Si0.5Ge0.5(100)-(2×1) with one H per dimer atom and 4.9 Cl per nm² substituted for H, recoil ejection of GeCl from the surface, kick along the outward normal to the group GeCl as a whole, which has 2 Ge-Si and 1 Ge-Ge bonds to the surface and whose Ge lies 2.10 Å below the highest atom, 1.22 nm² cell at 0 K by DFT (r2SCAN) => pre-kick mean Ge-Si bond length to the surface 2.44 Å, length of its Ge-Ge bond to the surface (before the kick) 2.44 Å, Ge-Cl bond distance internal to the group, pre-kick 2.17 Å, net Bader charge on the group before the kick -0.23 e